formula	space group	functional	result	experiment
CaMnCoAs₂	Cm	DFT (r2SCAN)	volume dependence of the magnetic moment, ∂ln m/∂ln V 0.55; bulk modulus under hydrostatic loading 55.4 GPa	-
CaNiSc4O8	R3m	r2SCAN+U	modulus of elasticity in shear 49.7 GPa; Young's modulus of elasticity 135 GPa; Poisson's ratio ν 0.35; D_calc 3.85 g/cm^3; bulk modulus under hydrostatic loading 153 GPa; universal anisotropic index 0.94	-
AgCuHgSnSe₄	I4̄	HSE06 with spin–orbit coupling	hole effective mass along the heaviest direction 0.76 m₀; effective hole mass for density of states calculations 0.38 m₀; effective DOS N_v (T = 300 K) 5.9e+18 per cm³	-
NiBi2	C2/m	DFT (r2SCAN)	ω_p 4.14 eV; rms band velocity at the Fermi level 5.83 ×10⁵ m/s; figure of merit ρ_0λ 17.6 ×10⁻¹⁶ Ω m²; min. plasma freq. 3.43 eV; largest principal plasma frequency 4.79 eV; ρλ product along the best axis 13.0 ×10⁻¹⁶ Ω m²	-
rock-salt neodymium antimonide	-	r2SCAN+rVV10	K_0 62 GPa	-
C₈H₂₀Cl₄MoO₂	P2₁/c	hybrid DFT (HSE06)	computed E_g 1.83 eV	-
Hf₃Mn₂Au	P4/mmm	DFT (r2SCAN)	D_calc 12.8 g/cm^3	-
YCo₆Zn₆	Immm	DFT (r2SCAN)	saturation magnetisation μ_0M_s 0.58 T; spin polarization P at the Fermi energy 27 %	-
MnWO4	P2/c	r2SCAN+U	distance between the nearest tungsten and oxygen atoms 1.79 Å; distance between the nearest manganese and oxygen atoms 2.11 Å	-
Ag₂Cr₃TaS₈	P2/m	DFT (r2SCAN)	distance between the nearest chromium and sulfur atoms 2.38 Å; distance between the nearest tantalum and sulfur atoms 2.44 Å; distance between the nearest silver and sulfur atoms 2.69 Å	-
Cs₂FeBr₄	P1̄	r2SCAN+U+rVV10	DOS effective mass m_d* of the conduction band 20 m₀; effective conduction band density of states (300 K) 2.3e+21 per cm³; energy difference from the first conduction band to the next with the same spin 0.00 eV; effective hole mass for density of states calculations 18 m₀; effective DOS N_v (T = 300 K) 1.9e+21 per cm³; VB1–VB2 splitting in the spin channel of the VBM 0.00 eV	-
Ba₂CuGaS₄	P2₁/m	DFT (r2SCAN)	DOS effective mass m_d* of the conduction band 0.46 m₀; effective conduction band density of states (300 K) 7.9e+18 per cm³; splitting between the lowest and second-lowest conduction bands 0.43 eV; effective mass (holes) 1.4 m₀; effective hole mass for density of states calculations 2.0 m₀; effective DOS N_v (T = 300 K) 7.2e+19 per cm³	-
samarium formate	R3m	r2SCAN shifted to the HSE06 gap	long-wavelength refractive index 1.70; electronic dielectric constant 2.90; 589 nm refractive index 1.72; birefringence in the long-wavelength limit 0.018; birefringence at 589 nm 0.022; Abbe's number 54	-
Li₂MnSn₃O₈	R3̄m	r2SCAN+U	DOS effective mass m_d* of the conduction band 0.37 m₀; effective conduction band density of states (300 K) 5.7e+18 per cm³; energy difference from the first conduction band to the next with the same spin 1.22 eV; effective mass (holes) 24 m₀; effective hole mass for density of states calculations 25 m₀; effective DOS N_v (T = 300 K) 3.1e+21 per cm³	-
Mg₃CuGe₂	Pnma	DFT (r2SCAN)	D(E_F) 0.33 per eV per atom	-
calcium manganite	I4/mcm	hybrid DFT (HSE06)	size of the largest magnetic moment inside any manganese atomic sphere 2.55 Bohr magnetons	CaMnO3 (perovskite, Pnma): ordered moment 2.7 μB (for Mn, 97% of Mn as Mn4+)